formula	symmetry	case	method	remark	result
NpB12(001) surface	#225	7.4 Å thick film	PBEsol+SOC	doubtful	density of states within about 0.2 eV of the Fermi level 0.567 states/eV per atom; largest spin moment on one atom 1.801 μB; largest orbital moment on one atom, in size 1.261 μB
NiIr2Sc3(101) surface	#123	6.0 Å thick film	PBEsol	-	density of states within about 0.2 eV of the Fermi level 0.591 states/eV per atom
AlCuPtTi(110) surface	#216	8.6 Å thick film	r2SCAN	-	density of states within about 0.2 eV of the Fermi level 0.527 states/eV per atom
Cu3Au	#139	-	OFR2	-	density of states within about 0.2 eV of the Fermi level 0.290 states/eV per atom; mean Fermi velocity 10.28 10⁵ m/s
GaRh5Y6(001) surface	#71	21.7 Å thick film	rev-vdW-DF2	-	density of states within about 0.2 eV of the Fermi level 0.626 states/eV per atom
Ir2Sn3	C2/c	-	HSEsol	-	density of states within about 0.2 eV of the Fermi level 0.265 states/eV per atom
NiTiP(001) surface	#62	13.7 Å thick film	WC	-	density of states within about 0.2 eV of the Fermi level 0.892 states/eV per atom
tetragonal Heusler SnRh2Fe(100) surface	-	8.2 Å thick film	SOGGA	-	density of states within about 0.2 eV of the Fermi level 0.935 states/eV per atom; largest spin moment on one atom 3.224 μB
In2AuYb	#63	-	PBEsol	doubtful	density of states within about 0.2 eV of the Fermi level 2.141 states/eV per atom
SnInAu2	-	slab cut parallel to the (100) plane, ~8 Å thick ({11-20} of the parent hexagonal lattice), outermost In replaced by Bi	LDA	-	density of states within about 0.2 eV of the Fermi level 0.397 states/eV per atom
NiSiP2	P3m1	(11-20) surface, 8.6 Å film	PBEsol	-	density of states within about 0.2 eV of the Fermi level 0.405 states/eV per atom
CaGe3	-	slab cut parallel to the (101) plane, with a thickness of about 13 Å	PBEsol	-	density of states within about 0.2 eV of the Fermi level 0.426 states/eV per atom